[RPBE on r2SCAN geometries] substitutional Zr on the W site in amorphous W36Si14N50, site average (remark: not checked against measurements; a learned potential made the glass; sites were chosen for an easy hop of the host's atom): barrier to hop into a neighbouring W vacancy = 1.23 eV
[PBEsol on r2SCAN geometries] substitutional B on the W site in amorphous W36Si14N50, site average (remark: not checked against measurements; a learned potential made the glass; some hops don't start from their lowest state; sites were chosen for an easy hop of the host's atom): barrier to hop into a neighbouring W vacancy = 1.32 eV
[RPBE on r2SCAN geometries] substitutional B on the W site in amorphous W50Si20N30, site average (remark: not checked against measurements; a learned potential made the glass; some hops don't start from their lowest state; the glass settled further at some sites; sites were chosen for an easy hop of the host's atom): barrier to hop into a neighbouring W vacancy = 1.44 eV
[RPBE on r2SCAN geometries] substitutional Sn on the W site in amorphous W36Si14N50, site average (remark: not checked against measurements; a learned potential made the glass; the glass settled further at some sites; sites were chosen for an easy hop of the host's atom): barrier to hop into a neighbouring W vacancy = 0.96 eV
[PBEsol on r2SCAN geometries] substitutional Re on the W site in amorphous W36Si14N50, site average (remark: not checked against measurements; a learned potential made the glass; the electronic state varies in some hops; sites were chosen for an easy hop of the host's atom): barrier to hop into a neighbouring W vacancy = 1.50 eV
[RPBE on r2SCAN geometries] substitutional Be on the W site in amorphous W50Si20N30, site average (remark: not checked against measurements; a learned potential made the glass; sites were chosen for an easy hop of the host's atom): barrier to hop into a neighbouring W vacancy = 0.57 eV
[PBEsol on r2SCAN geometries] substitutional Hf on the W site in amorphous WSi2, site average (remark: not checked against measurements; a learned potential made the glass; other atoms move most in some hops; sites were chosen for an easy hop of the host's atom): barrier to hop into a neighbouring W vacancy = 0.77 eV
[RPBE on r2SCAN geometries] substitutional Mg on the W site in amorphous WSi2, site average (remark: not checked against measurements; a learned potential made the glass; other atoms move most in some hops; sites were chosen for an easy hop of the host's atom): barrier to hop into a neighbouring W vacancy = 0.73 eV
[RPBE on r2SCAN geometries] Ag on W's site in amorphous W39Si23N38, mean over sites (remark: not checked against measurements; a learned potential made the glass; sites were chosen for an easy hop of the host's atom): barrier to hop into a neighbouring W vacancy = 1.04 eV